Computed values

| Compound | Symmetry | Case | Functional | Remark | Result |
|---|---|---|---|---|---|
| Sb_6 on O-terminated TiN(111), O filling every site of the next N layer | - | lowest-energy structure found, unreacted with the surface | PBEsol | the same calculation in r2SCAN+rVV10 missed its lab check; an idealized termination | per-atom dissociation energy of the supported cluster into isolated adatoms 1.67 eV; reaction energy for cluster(N) → cluster(N−1) + isolated adatom, all adsorbed 1.62 eV; cohesive energy per atom of the adsorbed cluster, including its bonding to the surface, vs. free atoms (positive = bound) 2.71 eV; energy to split into supported clusters of 4 and 2 atoms 1.65 eV; energy to split into supported clusters of 3 and 3 atoms 1.33 eV |
| freestanding (001)-oriented film of GeO2 in the α-PbO2 structure (Pbcn, 8 cation layers thick) | - | 4.3 x 5.3 x 4.8 Å reference cell for hkl, uncovered surfaces | r²SCAN+rVV10 | not checked against measurements | surface formation energy (mean of both faces) 1.73 J/m²; relative energy with respect to the bulk rutile phase (P42/mnm) 408.3 meV per cation |
| a Si dangling bond (backed by one Ge, one O and one Si) near the interface of HfO2/SiO2 on Si0.5Ge0.5(001) strained to Si | - | 0.4 Å into the Si0.5Ge0.5 from interface 4, the lower (001) face of Si0.5Ge0.5 against SiO2, total charge 0, reaction: Si-H + H2O → Si-OH + H2 | r²SCAN | one path at one site in one model; the products have a lower arrangement; not checked against measurements | energy of the transition state relative to the final state 1.43 eV; reaction energy 0.95 eV |
| loss of one H atom from adsorbed CH3C(CH2)OH to the Al/Ru-terminated RuAl(110) surface, leaving CH3C(CH)OH* and H* | - | - | rev-vdW-DF2 | this method missed its lab check | reaction barrier measured from the adsorbed reactant 0.16 eV; energy of the activated complex relative to the reactant in the gas phase -1.25 eV |
| bare Mo(110) | - | surface Mo atom (bonded to 10 Mo, and to O of the adsorbate; 0.1 Å above the adsorbate-free surface's top heavy atom; one of 2 alike) beside intact adsorbed SiPh(OMe)3, coverage 0.65 per nm² | PBEsol ΔSCF on r²SCAN+rVV10 geometries | its lab check passed, but had no case like this | Mo 3d5/2 binding energy (referenced to the Fermi level, calibrated to one measured line) 227.82 eV; Mo 3d5/2 binding energy shift relative to the substrate peak -0.07 eV |
| gas-phase dissociation VEt3(OH)⁺ → VEt3⁺ (rearranged) + OH | - | - | ωB97M-V//ωB97X-D3(BJ) | not checked against measurements | fragmentation energy at 0 K 3.71 eV |
| a-InGaZnO (In:Ga:Zn = 1:3:6) | - | Zn atom (bonded to 4 O and 1 H; to 4 O without the defect; 1.72 Å from the defect) at interstitial H (charge -1; as H on metal; nearest metals Zn at 1.7 Å, Zn at 1.7 Å, Zn at 3.1 Å, Zn at 3.1 Å and Zn at 3.3 Å) | LAK on r²SCAN geometries | such values missed their lab check; a learned potential made the glass; usually not the lowest form at this charge | ⁶⁷Zn C_Q 12.7 MHz |
| reaction MoO2F2 + CH3CH(CH3)OH → MoO2(CH3CH(CH3)O)F + HF in the gas phase | - | - | r²SCAN-D4//ωB97X-D3(BJ) | the same calculation in ωB97M-V missed its lab check on transition metals' reaction enthalpies | ΔH_rxn at 298 K -1.1 kJ mol⁻¹ |
| amorphous HfO2 with 6.7 OH per nm², then modified (added HF: 1.7 per nm²) | - | recoil ejection of HfF(OH) from the surface, center-of-mass impulse on HfF(OH) along the outward normal, with its Hf atom 2.06 Å below the highest atom and 4 Hf-O bonds to the substrate, cell area 1.19 nm², T = 0 K | r²SCAN | a learned potential made the glass | average Hf-O bond length to the surface before the kick 2.10 Å; Hf-O bond distance internal to the group, pre-kick 2.07 Å; Hf-F bond distance internal to the group, pre-kick 1.95 Å; O-H bond distance internal to the group, pre-kick 0.97 Å; total QTAIM charge of the group prior to recoil 1.26 e; Bader partial charge on the recoil hafnium atom before it is kicked 2.67 e |
| gaseous YCl(OtBu) | - | name: (tert-butoxo)chloroyttrium | ωB97M-V//ωB97X-D3(BJ) | not checked against measurements | adiabatic electron affinity 1.15 eV |
| fcc Cu Σ5(310)[001] symmetric tilt grain boundary with substitutional Ge | - | 1 Ge per 0.20 nm² of GB, tension ⊥ GB, 0 K, fixed lateral cell, 40-site bicrystal, min. lateral size 3.6 Å, GB–GB distance 12 Å | r²SCAN | not checked against measurements | gain in theoretical tensile strength over the clean boundary (negative if weakened) -21.0 % |
| the gas-phase oxidative addition Mo(EtCp)2 + SiH4 → MoH(EtCp)2(SiH3) | - | - | PBE0-D3(BJ)//ωB97X-D3(BJ) | the same calculation in ωB97M-V missed its lab check on activation energies; part of the path wasn't followed, so the barrier may be higher | transition-state enthalpy at 298 K relative to the separated reactants, triplet path 30.9 kJ mol⁻¹ |
| amorphous InGaO_x (In/Ga = 1/1) | - | O atom (bonded to 3 In and 1 Ga; 2.77 Å from the defect) at an O vacancy with one H 3.0 Å away (charge +1; as H on metal; the missing O was bonded to 2 In and 2 Ga; the metals nearest to the vacant site are In at 2.2 Å, Ga at 2.4 Å, Ga at 2.4 Å, In at 2.8 Å and Ga at 3.4 Å) | r²SCAN | such values missed their lab check; a learned potential made the glass | ¹⁷O quadrupolar coupling constant C_Q 2.42 MHz; asymmetry parameter of the nuclear quadrupole interaction 0.71 |
| single He atom on a freestanding 1H-MoSe2 monolayer with one Se vacancy in the top surface | - | - | HSE06-D3(BJ) on r²SCAN+rVV10 geometries | r2SCAN+rVV10 missed its lab check on the few such cases measured; partly strain, at r2SCAN+rVV10's lattice constant | permeation TS energy (gas-phase reference) 4.52 eV; barrier to pass through the sheet from the upper-side physisorption well 4.56 eV |
| monoclinic GaAl7N8 (gallium aluminum nitride) | #8 | vanadium dopant on an Al site, ordered alloy, Wyckoff position 4b, coordinated by 4 N at an average distance of 1.89 Å | DD-RSH-CAM | - | shortest V–N separation, defect charge -1 2.07 Å; off-centre displacement of the V atom at charge -1 0.07 Å |
| tetragonal W2N (tungsten nitride) | #141 | Mn dopant on a N site (Mn_N) | optB86b-vdW on r²SCAN geometries | not checked against measurements; the host's order may not be its lowest | Mn impurity formation energy, referenced to bulk Mn and N2 4.73 eV |
| lone P atom on free-standing monolayer h-BN with a four-atom defect hole consisting of one N site and its three neighbouring sites | - | at its landing spot on the sheet | rev-vdW-DF2 on r²SCAN+rVV10 geometries | bonds of the sheet break open | M_tot (spin) 1 Bohr magnetons; m_opp,max within the PAW sphere 0.08 Bohr magnetons; largest per-atom magnetic moment, absolute size within its PAW sphere 0.34 Bohr magnetons |
| atomic O on the Si-terminated hexagonal MoSi2(10-11) surface | - | most favorable site, 1.4 O atoms nm⁻² | r²SCAN+rVV10 on rescaled rev-vdW-DF2 geometries | the same calculation in rev-vdW-DF2 missed its lab check on pure metals | adsorption energy of O relative to H2O(g) − H2(g) (negative = exothermic) -1.14 eV |
| vacant O site in amorphous In–Ga–Zn oxide (In:Ga:Zn = 4:1:1) | - | - | r²SCAN | a learned potential made the glass; not checked against measurements; the RPA puts such levels lower in energy; some of its traps are shallow in r2SCAN, and may ionise in a larger cell; leaves out sites that trap nothing; at some sites another trap is over 1 eV lower | site-to-site variation (standard deviation) of the +2/0 level, after any energetically favourable hop at each charge 0.26 eV |
| Si0.5Ge0.5(100)-2×1 capped with one Cl per dimer atom | - | etch step (*Ge)SiCl3 + Cl(g) → *Ge• + SiCl4(g) (Cl• breaking the last Si-Ge back bond, from the Si side; once the site has reacted with 2 Cl2), at a site where one Si atom starts bonded to Cl at 2.07, Cl at 2.07, Cl at 2.09, Cl at 2.68, Ge at 2.55 Å, 1.22 nm² cell | HSE06-D3(BJ)//r²SCAN+rVV10 | not checked against measurements; includes the strain of a crowded layer; one random arrangement of the alloy; other bonds change too | reaction energy of the product desorption step 0.40 eV |
| single Cr adatom on bare CoSi2(111), ending in a Si-Co-Si trilayer | - | - | transition-state theory on RPBE with r²SCAN+rVV10's prefactor | the same calculation in r2SCAN+rVV10 missed its lab check on barriers; functionals disagree on its spin | surface-diffusion hop rate per path, lowest-barrier direction, 25 °C 3.7e-07 s⁻¹; surface-diffusion hop rate per path, lowest-barrier direction, 100 °C 0.0029 s⁻¹; surface-diffusion hop rate per path, lowest-barrier direction, 250 °C 78 s⁻¹; surface-diffusion hop rate per path, lowest-barrier direction, 400 °C 22000 s⁻¹ |
| an extra Mo atom in amorphous Al2SiO5 | - | charge +2, Fermi level at mid-gap, mean over cells' lowest sites | PBEsol on r²SCAN geometries | not checked against measurements; a learned potential made the glass | heat of solution relative to bulk Mo 3.36 eV; solution energy relative to an isolated Mo atom -3.76 eV |
| amorphous In2O3 | - | O atom (bonded to 4 In; 3.41 Å from the defect) at an O vacancy holding two H (charge 0; as two H on metals; the missing O was bonded to 3 In; nearest metals In at 2.2 Å, In at 2.3 Å, In at 2.4 Å, In at 3.2 Å and In at 3.2 Å) | r²SCAN | such values missed their lab check; a learned potential made the glass | ¹⁷O quadrupolar coupling constant C_Q -3.01 MHz; asymmetry parameter of the nuclear quadrupole interaction 0.52 |
| diamond cubic Si | Fd-3m | Se on Si's site next to Sn on Si's site, net spin 0 μB at charge +2 and 1 μB at charge +1 | r²SCAN | such values missed their lab check | lattice relaxation energy in charge state +2, starting from the relaxed structure of charge state +1 0.03 eV; Huang–Rhys factor for lattice relaxation after the charge-state change +1 → +2, evaluated in charge state +2 1.5; ħω_eff, charge state q = +2, along the +2/+1 configuration coordinate 23 meV; lattice relaxation energy in charge state +1, starting from the relaxed structure of charge state +2 0.03 eV; Huang–Rhys factor for lattice relaxation after the charge-state change +2 → +1, evaluated in charge state +1 1.4; ħω_eff, charge state q = +1, along the +2/+1 configuration coordinate 22 meV |
| gaseous AsCl2 | - | name: arsenic dichloride | binary-encounter-Bethe (BEB) theory on G0W0 levels//ωB97X-D3(BJ) | this method missed its lab check | peak electron-impact total ionization cross section (TICS) 10.8 Å² |
| gas-phase dissociative electron attachment e⁻ + Fe(acac)3 → Fe(acac)2⁻ + acac | - | acac: acetylacetonato | ωB97M-V//ωB97X-D3(BJ) | not checked against measurements; spin-contaminated | thermodynamic energy threshold E_thr at 0 K 2.00 eV |
| amorphous In-Ga-Zn oxide (In:Ga:Zn = 2:3:1) | - | O atom (neighbours Ga at 1.84 Å (which has 5 O), Ga at 1.84 Å (4 O)), defect-free, quenched sample 7, 1 eV broadening, energy scale calibrated to ZnO's measured peak | r²SCAN with a full core hole | such values missed their lab check; a learned potential made the glass | O K-edge absorption threshold (taken at a cross-section of 0.25 Mb) 531.65 eV; O K-edge absorption centroid position in the 528–548 eV window 538.54 eV; location of the 1st of 4 maxima in the O K-edge absorption cross-section 533.7 eV; O K-edge XAS peak position (peak 2 of 4) 537.9 eV; energy position of peak 3 of 4 in the O K-edge absorption spectrum 540.3 eV; energy of the 4th of 4 peaks in the oxygen K-edge X-ray absorption spectrum 545.8 eV |
| HfF4 (-111) surface | - | reaction Hf(hfac)4* → Hf vacancy + Hf(hfac)4(g) at a top Hf atom (originally bonded to 6 F), periodic surface cell, 1.78 nm² in area | RPBE//r²SCAN+rVV10 | not checked against measurements; a state may be metastable | desorption energy (E_des) of the etch product -1.44 eV |
| HF-assisted aqueous H2O2 oxidation of Si-H in the SiH(SiH3)2-H model cluster of silicon | - | concerted oxidation pathway, 3 extra explicit waters, 1 mol L⁻¹ pre-associated etchant | DLPNO-CCSD(T)/CBS//B3LYP-D4 plus ωB97M-V/SMD solvation | this method missed its lab check; the change with temperature is unreliable | lg(k/s⁻¹) per bond from Eyring theory at 80 °C and c(preassociated etchant) = 1 mol/L -10.1 |
| hexagonal SiC | #186 | substitutional Al on the Si site at the Si-core vacancy-type Frank partial, 4H polytype, b = 1/4[0001], line direction ⟨11-20⟩, fault plane (0001), lowest-energy core found, one defect every 12.3 Å along the line | r²SCAN | not checked against measurements | charge transition level ε(+1/0) at the dislocation core, relative to the bulk VBM 0.94 eV; charge transition level ε(0/-1) at the dislocation core, relative to the bulk VBM 1.29 eV |
| otherwise clean Ge(001)-2×1 | - | reaction SbH* → Sb* + H* (decomposition of an adsorbed fragment; the group's H moves to a surface Ge atom that is two bonds from its site) bridging the two atoms of one dimer (Ge and Ge), 2.56 nm² cell | r²SCAN+rVV10 | - | zero-point energy correction to the activation energy -0.04 eV; ZPE correction to the reaction energy 0.03 eV |
| IrSi | Pnma | free-standing 1.07 nm diameter [001] nanowire, 40 atoms per repeat, as Ir20Si20 | RPBE on rescaled r²SCAN geometries | this method missed its lab check on elements' work functions | work function 4.68 eV |